First-principles data

Al6P3As2Sb [Cm, monoclinic] / MACE-MPA-0+D3(BJ) (machine-learned potential) / formation energy -0.42 eV per atom
ThWB4 [Cmmm, orthorhombic] / PBEsol / formation energy -0.59 eV per atom
WNbIr2O8 [Pmmm] / TPSS (remark: doubtful: it includes the strain energy of another functional's geometry) / formation energy -1.51 eV per atom
PdPtSbI [P3m1, trigonal] / PBEsol (remark: doubtful: it includes the strain energy of another functional's geometry) / formation energy -0.19 eV per atom
TiPt2Se4Te2 [C2/m, monoclinic] / PBE (remark: doubtful: it includes the strain energy of another functional's geometry) / formation energy -0.47 eV per atom
HfMoSi [Ima2, orthorhombic] / LAK (remark: doubtful: it includes the strain energy of another functional's geometry) / formation energy -0.52 eV per atom
MgCrO2 [R-3m, rhombohedral] / PBEsol (remark: not the ground state) / formation energy -1.84 eV per atom
HfTaSi2 [Pmmm, orthorhombic] / r2SCAN (remark: doubtful: it includes the strain energy of another functional's geometry) / formation energy -0.32 eV per atom